Calculated properties

a learned potential, on a structure that the potential relaxed and DFT didn't run on Ba2Sr2As in I4/mmm finished: volume of the MLFF-optimized structure without DFT optimization = 50.96 Å^3/atom, formation energy from a machine-learning potential on its own relaxed structure without DFT relaxation = -0.532 eV atom⁻¹, MLIP energy above competing phases (MLIP-relaxed structure, no DFT relaxation) = 121 meV/atom
r2SCAN meta-GGA run on GeS2Sr in P2_1 finished: average volume per atom = 24.2 Å^3/atom
r2SCAN meta-GGA run on Pd2RbSb2 in C2/m finished: electrical resistivity at 300 K = 52.4 μΩ-cm
r2SCAN meta-GGA run on BaCeN2 in P63/mmc finished: net magnetic moment μ = 0.00 μ_B/atom
r2SCAN meta-GGA run on melilite-type BeCa2O7Si2 finished: mh* along the heaviest direction = 14.82 m0, energy separation to the next band at the valence band maximum = 0.15 eV, minimum CB to CB+1 separation ΔE_min around the CBM = 1.29 eV, smallest energy separation to the next band among states near the valence band maximum = 0.00 eV, energy separation between the CBM and the opposite-spin conduction band edge = 0.00 eV, energy separation between the VBM and the opposite-spin valence band edge = 0.00 eV
r2SCAN meta-GGA run on Cs2HgI4 in I4/mmm finished: density = 4.66 g cm⁻³, E_hull (compound itself excluded from the hull) = 54 meV/atom, cohesive energy of the solid = 2.14 eV atom⁻¹
r2SCAN meta-GGA run on N2OZr3 in P-3m1 finished: density = 7.30 g cm⁻³, E_hull (compound itself excluded from the hull) = 120 meV/atom, density of states at the Fermi level = 0.41 per eV per atom
DFT (PBEsol) run on H2RhY2 in I4/mmm finished: electrical resistivity at 300 K = 10.9 μΩ-cm
HSE06 hybrid DFT run on Ba2I6Sr in I4/mmm finished: computed lowest direct bandgap = 4.24 eV
r2SCAN meta-GGA run on HfPdAu2 in Pmmn finished: net magnetic moment μ = 0.00 μ_B/atom
r2SCAN+rVV10 run on Ba3CaP2Cl2 in Cm finished: E_f = -1.96 eV atom⁻¹
DD-r2SCANH with spin-orbit coupling run on AgS2Sc in R3m finished: DD-r2SCANH minimum direct gap minus fundamental gap = 0.82 eV
r2SCAN, of the electrons alone, at long wavelengths run on AgNd3Se7Si in P6_3 finished: birefringence δ = 0.052, refr. index = 2.828
r2SCAN+rVV10 run on Cl2SeZn2 in P-4m2 finished: average volume per atom = 23.1 Å^3/atom
G0W0@r2SCAN (with r2SCAN's spin-orbit coupling added) run on Cs2ZrO3 in Cmcm finished: computed minimum direct band gap (G0W0+SOC) = 6.09 eV, computed G0W0+SOC direct–fundamental gap difference = 0.00 eV
HSE06 hybrid DFT run on half-Heusler CuMgSb in F-43m finished: E_f = -0.37 eV atom⁻¹